First-principles data

## the sublimation Al2(NMe2)4(Me)2(s) → Al2(NMe2)4(Me)2(g), molecular crystal, space group P21/c, 4 formula units per primitive cell, hypothetical packing copied from the Ga analogue, an ordered model of a disordered crystal
r2SCAN+rVV10//rev-vdW-DF2 results
remark: the same calculation in rev-vdW-DF2 missed its lab check on differences between like compounds
sublimation enthalpy at 298 K: 107.0 kJ/mol